Calculated properties

An O atom (neighbours Ga at 1.86 Å (which has 4 O), In at 2.08 Å (4 O), In at 2.12 Å (5 O); 2.5 Å from the defect) at an O vacancy (charge +1; the missing O was bonded to 1 In and 2 Zn; nearest metals Zn at 2.0 Å, In at 2.2 Å, Zn at 2.9 Å, Ga at 3.1 Å and Ga at 3.3 Å) in low-density a-InGaZnO4 (ρ = 5.24 g/cm³) was studied in LAK on r2SCAN geometries (remark: not checked against measurements; a learned potential made the glass; it may ionize in a larger cell; this form is never the stable one in HSE06), where its ¹⁷O a_iso equals -111 MHz, its smallest-magnitude principal value of the ¹⁷O hyperfine tensor equals -105 MHz, its principal ¹⁷O HFCC (middle in magnitude) equals -105 MHz and its oxygen-17 principal hyperfine parameter A of largest magnitude equals -122 MHz.